First-principles data

MN15 predicts that h-BN (+1.2% biaxial strain in the (0001) plane) has a calculated band gap of 6.96 eV. Experiment gives unstrained BN (hexagonal, P63/mmc) a band gap of 6.4 eV (approximate).

r2SCAN gives monoclinic AgSbO$_{2}$ in C2/c (remark: doubtful: two programs disagree under PBEsol) a static dielectric constant of 13.0.

r2SCAN predicts that TiNbCN in Pmma has a density of states within about 0.2 eV of the Fermi level of 0.318 states/eV per atom.

Stillinger-Weber (force field) gives Cd3HgS2Se2 in P3m1 an elastic constant C44 of 28.57 GPa, a Poisson's ratio (Hill average) of 0.265, a longitudinal speed of sound in a polycrystal of 4.067 km/s, a transverse speed of sound in a polycrystal of 2.300 km/s and an elastic Debye temperature of 256.0 K.